Computed values

According to ωB97M-V//ωB97X-D3(BJ), gaseous CuCl(thf) (name: chloro(tetrahydrofuran)copper) has a Cu 4s character of the excess-electron orbital in the fragmented anion of 74 %, a Cl 3p character of the excess-electron orbital in the fragmented anion of 9 %, a proportion of the fragmented anion's extra-electron orbital not accounted for by shells occupied in the isolated atoms of 12 % and a spatial extent (rms radius) of the excess-electron orbital in the fragmented anion of 2.2 Å.